Computed values

orthorhombic In2BPAs2 (space group No. 44) / SevenNet-l3i5 (machine-learned potential) / mean atomic volume: 22.3 Å^3/atom
alpha-Mg2C3, (001)-plane biaxial strain: -2% / PET-OMat-S (machine-learned potential) / mean atomic volume: 12.6 Å^3/atom